Computed values

product complex of the gas-phase ligand exchange Mo(CH2CHCH2)Cp(CO)2 + SiH2I2 → MoCpI(CO)2 + SiH2ICH2CHCH2, 2S+1 = 1 | ωB97X-D3(BJ) | r_Si–C (bond formed during the reaction) 1.87 Å | bond order (Mayer) of the Si–C bond formed on going from reactants to products 1.05
OH-terminated α-cristobalite SiO2(101) with 4.9 single Si-OH groups per nm², gain peak (mostly the O-H stretch of hydrogen-bonded OH bonded to Si) in the infrared difference spectrum (after less before, reacting groups only, field normal to the surface, 20 cm-1 line width) of the step O-H* + Hf(OEt)4 → O-Hf(OEt)3* + EtOH, 1.6 nm² surface cell | r2SCAN+rVV10 (remark: such values missed their lab check in r2SCAN+rVV10; the product may have lower forms) | harmonic vibrational frequency 3079 cm-1